First-principles data

With PBE0-D3(BJ)/SMD//B3LYP-D4, we obtain for aqueous hydrolysis of SiF3-OH at the Si–O linkage (3 further explicit waters, in pure water, associative path) (remark: this method missed its lab check) a Gibbs energy of the fourth transition state relative to the separated reactants (Si-O breaks, 25 °C) of 23.0 kJ/mol and a Gibbs energy of the product complex relative to the separated reactants (25 °C) of 3.3 kJ/mol. Calculations on a surface Ti atom (bonded to 12 Ti; 2.2 Å below the surface's top heavy atom; one of 16 alike) of clean Ti(0001) surface with r2SCAN ΔSCF on r2SCAN+rVV10 geometries (remark: its lab check passed, but had no case like this) yield a core-level Ti 2p3/2 binding energy (from the Fermi level, calibrated to one measured line) of 453.67 eV, a core-level Ti 2p3/2 binding-energy shift (relative to the substrate's own line) of -0.05 eV, an initial-state part of the Ti 2p3/2 shift (relative to the substrate's own line) of -0.04 eV and a final-state (screening) part of the Ti 2p3/2 shift (relative to the substrate's own line) of -0.01 eV.